DFT results

| crystal | space group | case | method | remark | result |
|---|---|---|---|---|---|
| gas-phase dissociative ionization e⁻ + Mo(NCMe) → Mo + MeCN⁺ + 2 e⁻ | - | NCMe: acetonitrile | ωB97M-V//ωB97X-D3(BJ) | not checked against measurements | 0 K thermochemical limit for the reaction 12.44 eV |
| 4H-SiC | P63mc | interstitial N next to interstitial O, 4H polytype, charge 0, spin 1/2, about Cs symmetry, nucleus: Si with 4 C at 1.84 to 1.89 Å, 2.67 Å from the atom with the most spin, mean of 2 alike | DFT-HSE06 | this charge is never the stable one | N↑ − N↓ in the atom's Voronoi cell 0.069 electrons; integrated s spin density inside the atomic PAW sphere 0.011 electrons; spin-up minus spin-down p occupation in the atom's PAW sphere 0.044 electrons; d contribution to the site's PAW-sphere spin magnetisation 0.009 electrons |
| surface reaction MoNI(ads) + H(ads) → MoN(ads) + HI(ads) on Mo/N-terminated β-Mo₂N(001) | - | - | RPBE//rev-vdW-DF2 | this method puts whole depositions too far uphill | ΔrE for separately adsorbed species 2.61 eV |
| the reaction cyclo[C(C)CHCHCHCH]* → cyclo[C(C)CCHCHCH]* + H* on Rh(111) | - | - | harmonic transition-state theory on optB88-vdW//rev-vdW-DF2 | the same calculation in rev-vdW-DF2 missed its lab check on barriers | log10(k1/s⁻¹), forward step, T = 200 °C 3.1; log10(k1/s⁻¹), forward step, T = 300 °C 5.0; log10(k1/s⁻¹), forward step, T = 400 °C 6.3; log10 of the reverse rate constant in s⁻¹ at 300 °C, per site at unit coverages 8.5 |
| a-InGaZnO (In:Ga:Zn = 5:1:3) | - | In atom (bonded to 5 O and 1 H; to 6 O without the defect; 2.02 Å from the defect) at an O vacancy holding one H (charge -1; as H on metal; the missing O was bonded to 3 In and 1 Zn; nearest metals In at 1.9 Å, Zn at 2.3 Å, In at 2.3 Å, In at 2.5 Å and In at 3.7 Å) | DFT-r2SCAN | such values missed their lab check, which had only other elements; a learned potential made the glass; it may ionize in a larger cell; metals trap two of the electrons, and in HSE06 such forms are almost never as stable as charge +1 | ¹¹⁵In NMR quadrupolar coupling parameter C_Q 91 MHz; quadrupolar asymmetry parameter ηQ 0.56 |
| bare W(110) | - | reaction [S]* + Si2Cl6 → Cl* + [S]Si(SiCl3)Cl2* at a full inhibitor layer of butanethiol (bound by BuSH → C4H9* + S* + ½ H2; 2.7 per nm²), 1.48 nm² cell, gas at 10 Pa | transition-state theory on optB88-vdW//r²SCAN+rVV10 | not checked against measurements; an unconfirmed saddle; the product can fall back, so it assumes a further step that takes 1 s; the separated products may be too high; with estimated vibrations | log10 of the net rate per site in s⁻¹ at 250 °C, ignoring competing reactions -11.7; log10 of the net rate per site in s⁻¹ at 400 °C, ignoring competing reactions -12.3; log10 of the net rate per site in s⁻¹ at 550 °C, ignoring competing reactions -12.6 |
| gaseous TaCl4(NSi2H6) | - | name: tetrachloro(disilylamido)tantalum | binary-encounter-Bethe (BEB) theory on Hartree-Fock orbitals with an ωB97M-V threshold | not checked against measurements; Hartree-Fock's electronic state may differ from DFT's | Maxwellian EII rate coefficient at kT_e = 2 eV 3.8e-16 m³/s; Maxwellian EII rate coefficient at kT_e = 3 eV 3.9e-15 m³/s; Maxwellian EII rate coefficient at kT_e = 5 eV 2.9e-14 m³/s; Maxwellian EII rate coefficient at kT_e = 10 eV 1.7e-13 m³/s |
| wurtzite aluminum nitride | No. 186 | P(N), neutral, 1e20 defects/cm³, averaged over directions | PBEsol (partly with r²SCAN force constants) + T-matrix and Boltzmann transport | the same calculation in r2SCAN missed its lab check | phonon thermal conductivity at 200 K 253 W/mK; phonon thermal conductivity at 400 K 123 W/mK; phonon thermal conductivity at 600 K 84.4 W/mK |
| a-InGaZnO (In:Ga:Zn = 3:1:1) | - | O atom (bonded to 1 In, 1 Ga and 1 Zn; 3.91 Å from the defect) at interstitial H (charge -1; as a hydroxyl; nearest metals In at 2.5 Å, Zn at 2.7 Å, In at 2.7 Å, In at 2.8 Å and In at 3.1 Å) | HSE06 on r²SCAN geometries | such values missed their lab check; a learned potential made the glass; it may ionize in a larger cell; metals trap two of the electrons, and in HSE06 such forms are almost never as stable as charge +1; includes a lasting rearrangement of the glass | NQCC C_Q for ¹⁷O 4.55 MHz |
| Er-doped monoclinic Hf₀.₅Zr₀.₅O₂ (P21/c) with Er on 6.25% of cation sites and charge-compensating vacancies on 1.56% of O sites | - | clamped to the polar phase's (111) plane at +2% biaxial strain, in its own lowest orientation, one quasi-random Hf15Zr15Er2O63 cell | r²SCAN+rVV10 | not checked against measurements | min(apc, bpc, cpc) 4.982 angstrom; intermediate axis length of the pseudocubic unit cell 5.133 angstrom; length of the longest pseudocubic cell edge 5.326 angstrom |
| amorphous Al2O3 with 7.2 OH per nm² | - | reaction O-H* + MoCl5 → O-MoCl4* + HCl at a full inhibitor layer of benzenethiol (bound by PhSH + OH* → C6H5S* + H2O; 2.7 per nm²), 1.11 nm² cell, gas at 10 Pa | transition-state theory on optB88-vdW//r²SCAN+rVV10 | not checked against measurements; from a constrained structure, not a true saddle; one patch of a glass that a learned potential made; the slab has a lower form; with estimated vibrations | log k (base 10, k in s⁻¹) for the surface reaction from the adsorbed state at 400 °C 0.4 |
| gas-phase reaction Al(CH3)F2 → AlF + CH3F | - | - | RPBE//PBE0-D3(BJ) | the same calculation in ωB97M-V missed its lab check on main-group barriers | single-step activation enthalpy at 298 K 385.2 kJ/mol |
| a-InGaZnO (In:Ga:Zn = 1:3:2) | - | Zn atom (bonded to 5 O at 2.01 to 2.19 Å), defect-free, quenched sample 5 | DFT-r2SCAN | such values missed their lab check; a learned potential made the glass | ⁶⁷Zn quadrupolar coupling constant C_Q -18.3 MHz; quadrupolar asymmetry parameter ηQ 0.71 |
| Ag at the Σ3 (112)[1-10] symmetric tilt grain boundary in fcc Cu | - | one solute atom per 0.63 nm² | DFT-PBEsol | the same calculation in r2SCAN missed its lab check | segregation energy at the preferred site with respect to the substitutional position in bulk Cu (negative = exothermic) -0.24 eV |
| polar orthorhombic (Pca21) HfO2 with Nb on 6.25% of the cation sites and N on 3.12% of the anion sites | - | stress-free, one quasi-random Hf30Nb2O62N2 cell, single domain, axis 1 the long one and 3 along the polarization as counted from fluorite | DFT (LDA) | not checked against measurements | piezoelectric charge coefficient (d33) -2.1 pm/V; piezoelectric charge coefficient (d31) -2.0 pm/V; piezoelectric charge coefficient (d32) -2.0 pm/V; piezoelectric charge coefficient (d15) -2.3 pm/V; piezoelectric charge coefficient (d24) 8.2 pm/V; d33,f piezo coefficient of a clamped thin film (c-axis direction) -3.47 pm/V |
| the aqueous cleavage of the V-O bond of VO(OH)2-OVO(OH)2 (a cluster model of V2O5) by H2O2 (keeping its O-O bond) | - | 3 further explicit waters, etchant at 1 mol/L, a path on which the metal first binds the new group | ωB97M-V/SMD//B3LYP-D4 | this method missed its lab check; the metal has fewer neighbors than in many solids, so may react far more easily than its film; the metal may hold too few waters; ωB97M-V's barriers on metals are below measured ones; forms with a further bridge, which can be much lower, were left out | gas-phase ΔEel part of the activation Gibbs energy at 25 °C -43.3 kJ/mol; continuum solvation contribution to ΔG‡ at 25 °C 18.9 kJ/mol; zero-point correction to the Gibbs free energy barrier at 25 °C 12.0 kJ/mol; thermal contribution to the activation enthalpy (excluding zero-point energy) at 25 °C -4.3 kJ/mol; ΔG‡ − ΔH‡ at 25 °C (entropic term, −TΔS‡) 64.6 kJ/mol |